Simulation summary

BuSH adsorbed on bare monoclinic HfO2(-111), adsorbed without dissociation, 0.76/nm² by rev-vdW-DF2//r²SCAN+rVV10 (remark: not checked against measurements) -> adsorption energy (negative if bound) -1.16 eV
aqueous cleavage of the Si-Sb bond of SiH2(OH)-SbH2 (a cluster model of antimony-doped silicon) by water (helped by NH3), associative pathway, 3 additional explicit waters, etchant concentration 1 mol/L by ωB97M-V/C-PCM//B3LYP-D4 (remark: this method missed its lab check) -> relative Gibbs energy of the pre-reactive complex (25 °C, separated reactants as zero) 18.2 kJ mol⁻¹, Gibbs free energy of the first transition state (Si-O bond formation and H transfer) relative to the separated reactants at 25 °C 49.1 kJ mol⁻¹, ΔG of the first intermediate (adduct) vs. separated reactants at 25 °C 41.2 kJ mol⁻¹, Gibbs energy at 25 °C of the second transition state, where the silicon–antimony bond breaks, referenced to infinitely separated reactants 49.6 kJ mol⁻¹, free energy of intermediate 2, with the bond cleaved and a new group on the centre, relative to the isolated reactants at 25 °C -19.7 kJ mol⁻¹, TS3 free energy referenced to the free reactants (H transfer, 25 °C) 11.2 kJ mol⁻¹
amorphous indium gallium zinc oxide with an atomic ratio of In:Ga:Zn = 3:2:1, In atom (bonded to 5 O and 1 H; to 6 O without the defect; 1.95 Å from the defect) at an O vacancy holding one H (charge -1; as H on metal; the missing O was bonded to 2 In and 1 Ga; nearest metals In at 1.9 Å, In at 2.1 Å, Ga at 2.4 Å, Ga at 3.3 Å and Ga at 3.4 Å) by r²SCAN (remark: not checked against measurements; a learned potential made the glass; it may ionize in a larger cell; metals trap two of the electrons, and in HSE06 such forms are almost never as stable as charge +1; without the cell's charged background, about 0.2 eV higher per unit of positive charge; with the core hole its sign may differ) -> initial-state In 1s core-level shift (CLS) from the mean In binding energy in the defect-free film 0.43 eV, initial-state indium 1s core-electron binding energy minus that of the same atom without the defect 0.34 eV
normal spinel magnesium aluminum oxide, Li incorporated on the Al sublattice (Li_Al), at the chemical-potential limit giving the lowest formation energy, Δμ(Li) = -2.9 eV, Δμ(Al) = -6.77 eV (elemental references) by r²SCAN with HSE06 band edges (remark: not checked against measurements) -> defect formation energy at the valence band maximum (q = -2) 7.88 eV, E_form (EF at midgap) 0.70 eV
RhAl [Pm-3m], randomly placed F atoms on Rh sites, 11.8 per 100 lattice sites, or 24% of the Rh sites by r²SCAN on PBEsol geometries (remark: the lattice partly rebuilt itself on relaxing) -> approximate Rh share of the projected DOS at the Fermi level 86 %, approximate Al share of the projected DOS at the Fermi level 11 %, approximate F share of the projected DOS at the Fermi level 3 %
gaseous Mo(CO), name: carbonylmolybdenum by binary-encounter-Bethe (BEB) theory on G0W0 levels//ωB97X-D3(BJ) (remark: not checked against measurements) -> maximum total ionisation cross section by electron impact 10.9 Å², E(σ_max) for electron-impact ionization 67 eV
unimolecular decomposition of MoCl₅(OH)(g) to MoCl₄(OH)(g) and Cl(g) by CCSD(T)//ωB97X-D3(BJ) (remark: not checked against measurements; some of this molecule's thresholds have a large triples correction) -> bond dissociation energy D_0 1.32 eV
alpha-aluminum oxide, Zn-N pair (Zn_Al–N_O), charge 0, spin 1, about C1 symmetry, nucleus: N with 3 Al at 1.90 to 2.23 Å and 1 Zn at 2.28 Å, part of the defect and with the most spin by HSE06 -> integrated p spin density inside the atomic PAW sphere 1.050 electrons
monoclinic ZrO2 [P21/c], C on O's site next to Cl on O's site, charge -2, spin 1/2, on the O site with 4 Zr at a mean 2.21 Å and the O site with 3 Zr at a mean 2.09 Å, about C1 symmetry, nucleus: Zr with 7 O at 2.02 to 2.31 Å, 3.27 Å from the atom with the most spin by r²SCAN on HSE06 geometries (remark: hardly checked against measurements for such a metal; much of the isotropic part may be the PAW potential's error; the isotropic part is numerically unsure by about 3 MHz; the orbital term is left out, and may be large; the isotropic part lacks core polarization; in a test radical the isotropic part was over 25% off the all-electron value) -> a_iso(⁹¹Zr) 4.96 MHz
zincblende Si₀.₅Ge₀.₅, Cr incorporated on the Si sublattice (Cr_Si), an ordered alloy, charge 0, spin 1, about Td symmetry, nucleus: Si with 4 Ge at 2.39 to 2.40 Å, 3.92 Å from the atom with the most spin, mean of 12 alike by PBEsol on HSE06 geometries (remark: may be spin-contaminated) -> Voronoi spin population of the atom -0.008 electrons
isolated Mg atom adsorbed at the B-type ledge of Cu(111) (triangular microfacet geometry) by transition-state theory on PBEsol with r²SCAN+rVV10's prefactor (remark: the same calculation in r2SCAN+rVV10 missed its lab check on barriers) -> k_hop,down per path (T = 25 °C) 100000 s⁻¹, k_hop,down per path (T = 100 °C) 3.1e+06 s⁻¹, k_hop,down per path (T = 250 °C) 1.5e+08 s⁻¹, k_hop,down per path (T = 400 °C) 1.3e+09 s⁻¹
the gas-phase insertion Ta(CH3)3Cl2 + SiCl2 → Ta(SiCl3)(CH3)3Cl by collision-limit rate theory on PW6B95-D3(BJ)//ωB97X-D3(BJ) (remark: the same calculation in ωB97M-V missed its lab check on rates; no saddle was found, and the real rate may be far lower; may be far slower at low pressure) -> log10 of an upper bound on the high-pressure-limit rate coefficient in cm³ molecule⁻¹ s⁻¹ at 100 °C -9.6, log10 of an upper bound on the high-pressure-limit rate coefficient in cm³ molecule⁻¹ s⁻¹ at 200 °C -9.5, log10 of an upper bound on the high-pressure-limit rate coefficient in cm³ molecule⁻¹ s⁻¹ at 300 °C -9.5, log10 of an upper bound on the high-pressure-limit rate coefficient in cm³ molecule⁻¹ s⁻¹ at 400 °C -9.6